{"formula": "clean (2 × 1) Si(001) surface", "case": "band of the scissor of SiH2 bonded to C and Si (one mode per cell) at the reacting site after the step SiH3CH3(g) → SiH2CH3* + H* (at the two atoms of one dimer (bare Si and bare Si)), cell area 2.4 nm²", "xc": "rev-vdW-DF2", "remark": "not checked against measurements; the product may have lower forms", "I_IR per cell (E ⊥ surface) [km/mol]": 0.3}
{"formula": "O-terminated TiN(111) (1 ML of O on the sites of the next N layer, with H on one third of the O atoms)", "case": "surface O atom (bonded to 3 Ti, and to C of the adsorbate; 0.1 Å above the adsorbate-free surface's top heavy atom) beside reacted CF2 (turned into CHF2 (with H from the slab, on O)), surface concentration Γ = 1.08 nm⁻²", "xc": "r2SCAN on r2SCAN+rVV10 geometries", "remark": "an idealized termination; other products may be lower", "initial-state Bader charge of O (no core hole) [e]": -1.32, "atoms-in-molecules (AIM) charge on O with the core vacancy present and its charge counted [e]": -0.78}
{"formula": "hydroxylated monoclinic HfO2(-111), with 2.3 terminal OH and 2.3 bridging OH per nm²", "case": "reaction O-H* + GaMe3 → O-GaMe2* + CH4 (first ligand exchange), 1.31 nm² cell", "xc": "transition-state theory on rev-vdW-DF2//r2SCAN+rVV10", "remark": "r2SCAN+rVV10 missed its lab check on barriers; other bonds change too", "log10 of the reaction rate per free site (s⁻¹) from the gas phase at 1 Torr and 200 °C": 4.3, "log10 of the reaction rate per free site (s⁻¹) from the gas phase at 1 Torr and 300 °C": 3.6, "log10 of the reaction rate per free site (s⁻¹) from the gas phase at 1 Torr and 400 °C": 3.1, "base-10 logarithm of the forward reaction rate constant (s⁻¹) from the adsorbed complex at 100 °C": 6.5, "base-10 logarithm of the forward reaction rate constant (s⁻¹) from the adsorbed complex at 200 °C": 8.0, "base-10 logarithm of the forward reaction rate constant (s⁻¹) from the adsorbed complex at 300 °C": 9.1}
{"formula": "GaP (gallium phosphide)", "sg": "No. 216", "case": "Ga knock-on, PKA coordinated by 4 P, 144-atom supercell, 0 K, recoil direction [-1 0.15 0.55], 46° from the direction to a bonded neighbor, impact parameter 1.1 Å with the P atom 4.4 Å ahead", "xc": "r2SCAN molecular dynamics", "peak displacement of the struck atom (6.91 eV recoil) [Å]": 2.10, "peak displacement of the struck atom (8.29 eV recoil) [Å]": 2.34, "peak displacement of the struck atom (9.95 eV recoil) [Å]": 2.57, "peak displacement of the struck atom (11.9 eV recoil) [Å]": 2.79, "peak displacement of the struck atom (14.3 eV recoil) [Å]": 3.11, "peak displacement of the struck atom (17.2 eV recoil) [Å]": 3.56}
{"formula": "AuAl2", "sg": "Fm-3m", "case": "C at a vacancy of Au near Au on Al's site", "xc": "PBEsol + defect scattering theory", "remark": "not checked against measurements; less reliable, as a host atom has left its site; spin-orbit coupling would change it", "residual resistivity increase per at.% of defects, dilute limit [μΩ cm per at.%]": 15.6}
{"formula": "a shorted capacitor of polar (Pca21) Hf0.5Zr0.5O2 (001) between TiN(110) electrodes", "case": "8 cation planes thick, ordered alloy, rock-salt TiN strained to fit the film, abrupt single-domain model, polarization counted from cubic fluorite", "xc": "PBEsol on r2SCAN+rVV10 geometries", "remark": "the same calculation in r2SCAN+rVV10 missed its lab check; includes any change in the interface's bonding", "n-type Schottky barrier for P away from the electrode relative to P toward it [eV]": 1.32}
{"formula": "polar orthorhombic (Pca21) HfO2 with Ca on 3.12% of the cation sites and Mo on 3.12% of the cation sites", "case": "stress-free, one quasi-random Hf30CaMoO64 cell, single domain, axis 1 the long one and 3 along the polarization as counted from fluorite", "xc": "LDA", "remark": "not checked against measurements", "piezoelectric stress constant e33 [C/m²]": -1.48, "piezoelectric stress constant e31 [C/m²]": -1.52, "piezoelectric stress constant e32 [C/m²]": -1.41, "piezoelectric stress constant e15 [C/m²]": -0.18, "piezoelectric stress constant e24 [C/m²]": 0.74}
{"formula": "migration of atomic boron into the Ru(10-15) stepped surface", "case": "θ_B = 1.0 atoms/nm², lowest surface minimum → lowest subsurface minimum ≤ 2.15 Å deep", "xc": "RPBE on rescaled rev-vdW-DF2 geometries", "remark": "not checked against measurements; the highest saddle may be that of a move along the surface; the saddle leads to a state with a displaced host atom", "overall ΔE‡ (no ZPE correction) [eV]": 1.65}
{"formula": "gaseous P(SMe)3", "case": "name: tris(methanethiolato)phosphine", "xc": "binary-encounter-Bethe (BEB) theory on Hartree-Fock orbitals with an ωB97M-V threshold", "remark": "not checked against measurements", "total ionization cross section at an incident electron energy of 70 eV [Å²]": 23.0, "total ionization cross section at an incident electron energy of 100 eV [Å²]": 21.8, "total ionization cross section at an incident electron energy of 200 eV [Å²]": 16.5, "total ionization cross section at an incident electron energy of 500 eV [Å²]": 9.36, "total ionization cross section at an incident electron energy of 1000 eV [Å²]": 5.59}
{"formula": "decomposition of TaF₅* to TaF₄* + F* over silicon-terminated TaSi₂(10-12) with preadsorbed iodine (6.5 atoms/nm²)", "case": "surface cell area 1.53 nm²", "xc": "rev-vdW-DF2", "remark": "the search may have missed a lower arrangement of the layer", "Ta-F separation at the saddle point for the dissociating bond [Å]": 4.20, "imaginary frequency of the transition state (magnitude, rigid slab) [cm⁻¹]": 113, "net Bader charge of the adsorbate at the transition state [e]": -0.48, "zero-point vibrational energy correction to the forward reaction barrier [eV]": -0.02}
{"formula": "neutral aqueous hydrolysis of SiH₂(GeH₃)–GeH₃ (a cluster mimicking SiGe) at the Si–Ge bond", "case": "neat H₂O, associative path, 6 added explicit H₂O", "xc": "PBE0-D3(BJ)/SMD//B3LYP-D4", "remark": "this method missed its lab check; the change with temperature is unreliable; ωB97M-V's barriers for Ge and SiGe are far above those from measured etch rates", "common logarithm of the transition-state theory (TST) rate per bond per second in pure water at 80 °C": -3.4, "common logarithm of the transition-state theory (TST) rate per bond per second in pure water at 160 °C": -2.1}
{"formula": "adsorbed Co(CO)₂ on CoAl(110) (mixed Al/Co termination, CO precoverage 6.6 nm⁻²)", "case": "surface cell area 0.91 nm²", "xc": "optB88-vdW//rev-vdW-DF2", "remark": "the same calculation in rev-vdW-DF2 missed its lab check on clean surfaces; the program warned about an electronic state; the layer rearranges into a higher form than its reference, and a lower one may exist; a ligand is bound by another atom than usual", "change in adsorption energy relative to the clean surface (positive = weaker binding) [eV]": 1.01}